Computed values

compound; case; method; remark; reactant complex energy with respect to the isolated molecule and the empty glass [eV]
FSG (SiOF) with 7 at.% F (modeled as Si36F8O68); reaction Si-O + HBr → Si-Br + H-O of one molecule with one Si-O bond, at one 1.59 Å bond picked as typical, with the attacked Si bonded to 1 F and 3 O, and the leaving O to 2 Si at an angle of 153° to the bond; r2SCAN+rVV10; "not checked against measurements; the glass is a bond-switching model"; -0.24